Calculated properties

At the r²SCAN level, Sn7C in Pmm2, No. 25 (-0.75% uniaxial strain parallel to [001]) shows an average volume per atom of 29.5 Å3/atom.